First-principles data

[r2SCAN + SOC] Ca4Ni3C5 (calcium nickel carbide) [C2/m], electron carriers (remark: The undoped crystal's own electrons and holes change the coefficient by 10 μV/K or more up to 10²¹ per cm³ at 300 K, up to 10²¹ at 600 K and up to 10²¹ at 900 K, and the second set's often at heavier doping and lower temperature too. Those values hang on the overlap, and on giving electrons and holes the same relaxation time. r2SCAN can close a real gap. HSE06 gives these bands no gap): thermoelectric power at room temperature and a carrier density of 1e+18 cm⁻³ = -4 uV/K, thermoelectric power at room temperature and a carrier density of 1e+19 cm⁻³ = -4 uV/K, thermoelectric power at room temperature and a carrier density of 1e+20 cm⁻³ = -4 uV/K, thermoelectric power at room temperature and a carrier density of 1e+21 cm⁻³ = -6 uV/K